Simulation summary

Q: What does DFT (LDA) give for ferroelectric orthorhombic (Pca2_1) HfO2 with 3.12% uncompensated oxygen vacancies (per O site) ((001) thin film, ε_biaxial = +2%, Hf32O62 supercell, coherent switching by interchange of the polar and spacer layers) (remark: the same calculation in r2SCAN+rVV10 missed its lab check; real films switch at far lower fields)?
A: The ideal coercive field from the steepest point of the switching energy profile, forward is 32.7 MV/cm and the E_c (intrinsic, max. path slope, backward) is 36.3 MV/cm.